Calculated properties

amorphous SiO2 with 4.1 OH groups/nm², F atom (in F5W; bonded to W; one of 5 alike) of reacted WF6 (split into F5W (on O) and F (on Si)), adsorbate coverage of 0.69 per nm²
functional: HSE06 ΔSCF on r²SCAN+rVV10 geometries
remark: its lab check passed, but had no case like this; one small patch, and a learned potential made the glass; the surface is metastable, as it has a lower form; other products may be lower; less sure, as electrons probably drifted into a level that the hole pulls down
binding energy E_b of the fluorine 1s level with respect to the vacuum level of the surface without adsorbates (calibrated to one measured line): 692.21 eV

α-Al2O3 (0001) (hydroxylated, bridging OH: 15.3 nm⁻²), F atom (bonded to Ti; one of 2 alike) of intact adsorbed TiF4, adsorbate coverage of 0.73 per nm²
functional: r²SCAN ΔSCF on r²SCAN+rVV10 geometries
remark: its lab check passed, but had no case like this
binding energy E_b of the fluorine 1s level with respect to the vacuum level of the surface without adsorbates (calibrated to one measured line): 689.48 eV

fluorinated monoclinic HfO2(-111) with a surface F density of 18.3 × 10¹⁴ cm⁻², surface F atom (bonded to 2 Hf; 3.0 Å below the adsorbate-free surface's top heavy atom) beside intact adsorbed acetylacetone (enol), adsorbate coverage of 0.76 per nm²
functional: HSE06 ΔSCF on r²SCAN+rVV10 geometries
remark: its lab check passed, but had no case like this; the surface is metastable, as it has a lower form; a bond of the surface opens
binding energy E_b of the fluorine 1s level with respect to the vacuum level of the surface without adsorbates (calibrated to one measured line): 693.43 eV